Calculated properties

Within PET-MAD-S 1.6 (machine-learned potential), Mg2LaAu2Ga2 in R-3m is found to have an elastic tensor component C44 of 38.05 GPa, a VRH Poisson's ratio of 0.288, an aggregate compressional wave velocity V_P of 4.070 km s⁻¹, a speed of sound (shear waves, polycrystal) of 2.221 km s⁻¹ and a θ_D^el of 266.5 K.

BaZnGa2Cd in I-4m2, No. 119 was studied in TPSS, where its calculated bandgap equals 0.00 eV.

Within r2SCAN meta-GGA, Mg3TiRh4 in P4/mmm, No. 123 (+2.4% uniaxial strain along [001]) is found to have a lattice parameter along the a axis of 4.305 angstrom, a lattice parameter c of 6.357 angstrom, a mass per unit volume of 7.505 g/cm^3, an average nearest-neighbor distance of 2.660 angstrom, a min. Mg–1NN distance of 2.644 angstrom and a longest Mg bond length in the first coordination shell of 2.708 angstrom.

Within r2SCAN meta-GGA, HgTlN3O6 in R3, No. 146 is found to have a mean atomic volume of 14.7 Å³/atom.

TiCu2Ga5 in I4/mmm, No. 139 was studied in AM05, where its electronic DOS in a window of about ±0.2 eV centered on the Fermi energy equals 0.295 states/eV per atom.

Ti3VO8 in C222 (-2.25% biaxial strain in the (100) plane, other dimensions held) was studied in r2SCAN meta-GGA (remark: doubtful: the cells may be in different spin or electronic states, so their differences needn't come from the stated change), where its calculated bandgap equals 0.00 eV.

Within DFT (PBEsol), Ba3Sc2Cu2O5S2 in I4/mmm (-0.5% biaxial strain in the (110) plane) is found to have a m_e* of 0.46 m_e.

TiSiC2 in Pmc21, No. 26 was studied in r²SCAN50, where its calculated bandgap equals 3.91 eV.

Li2SrCrO4 in I-42m was studied in r2SCAN meta-GGA, where its magnetic moment equals 0.25 μ_B/atom.

Cr2PdTe6 in P-31m, No. 162 (+1% uniaxial strain along [11-20]) was studied in HSE12s, where its calculated bandgap equals 0.00 eV.

Within HSE06 hybrid DFT, Al2Co5Ni in I4/mmm, No. 139 is found to have a magnetic moment of 1.04 μ_B/atom.

Within r2SCAN meta-GGA, CsPtF6 in R-3m (-3% uniaxial strain along [1-100], other dimensions held) is found to have an energy relative to the unstrained structure of 3.119 meV per atom and a longitudinal stress in uniaxial tension (+) or compression (−) of -1.390 GPa.